{"formula": "TiAl3", "sg": "I4/mmm", "case": "Sc on Al's site, the lowest of the inequivalent sites", "xc": "r2SCAN", "Bader charge on Sc [e]": 1.20, "magnetic moment on the Sc atom [μ_B]": 0, "relaxation volume ΔV_rel [Å3]": 8.3, "d_min(Sc-Ti) [Å]": 2.82, "d_min(Sc-Al) [Å]": 2.90}
{"formula": "TaN", "sg": "P-6m2", "case": "Sc migration by the vacancy mechanism, on Ta's site, paired with a vacancy of Ta", "xc": "r2SCAN", "q_Bader(Sc) at the transition state [e]": 1.65, "magnetic moment of Sc at the transition state [μ_B]": 0, "relaxation volume at the saddle point [Å3]": -0.4, "minimum Sc-N distance at the transition state [Å]": 2.22, "minimum Sc-Ta distance at the transition state [Å]": 2.84}
{"formula": "an extra Sc atom in organosilicate glass (SiCOH) with two methyl groups to three Si", "case": "charge 0, mean over cells' lowest sites", "xc": "r2SCAN", "remark": "the glass is a bond-switching model", "Bader charge of Sc [e]": 1.72, "total spin moment of the cell [μ_B]": 1}
{"formula": "monoclinic HfO2", "case": "complex formed by a scandium substitutional on hafnium and a scandium substitutional on hafnium, charge 0, atom: Sc with 6 O at 2.06 to 2.25 Å, part of the defect", "xc": "r2SCAN", "QTAIM atomic charge of Sc in the ground state [e]": 2.10}
{"formula": "Ni2Si", "sg": "Pnma", "case": "scandium substitutional on nickel, most favorable crystallographically distinct site", "xc": "r2SCAN", "Bader charge on Sc [e]": 1.50, "magnetic moment on the Sc atom [μ_B]": 0, "relaxation volume ΔV_rel [Å3]": 12.1, "d_min(Sc-Ni) [Å]": 2.59, "d_min(Sc-Si) [Å]": 2.59}
{"formula": "NbB2", "sg": "P6/mmm", "case": "vacancy-mediated migration of scandium, on the Nb sublattice, in a pair with one Nb vacancy", "xc": "r2SCAN", "net atomic charge of Sc from Bader analysis, lowest-energy state [e]": 1.53, "magnetic moment of Sc in the lowest-energy state [μ_B]": 0, "ground-state relaxation volume [Å3]": -3.6, "shortest Sc–B interatomic distance in the most stable configuration [Å]": 2.44, "shortest Sc–Nb interatomic distance in the most stable configuration [Å]": 3.11}
{"formula": "wurtzite AlN", "sg": "P63mc", "case": "B on Al's site next to Sc on Al's site, charge 0, atom: Sc with 4 N at 2.03 to 2.08 Å, part of the defect", "xc": "r2SCAN", "QTAIM atomic charge of Sc in the ground state [e]": 1.85}
{"formula": "WN", "sg": "Pm-3m", "case": "scandium substitutional on tungsten", "xc": "r2SCAN", "Bader charge on Sc [e]": 1.69, "magnetic moment on the Sc atom [μ_B]": 0, "relaxation volume ΔV_rel [Å3]": 3.1, "d_min(Sc-N) [Å]": 2.13}
{"formula": "VN", "sg": "P-6m2", "case": "vacancy-mediated migration of scandium, substituting for V, as a complex with a vacant V site", "xc": "r2SCAN", "remark": "a structure wasn't relaxed in its final electronic state", "net atomic charge of Sc from Bader analysis, lowest-energy state [e]": 1.70, "magnetic moment of Sc in the lowest-energy state [μ_B]": 0.05, "ground-state relaxation volume [Å3]": 3.6, "shortest Sc–N interatomic distance in the most stable configuration [Å]": 2.09, "shortest Sc–V interatomic distance in the most stable configuration [Å]": 2.65}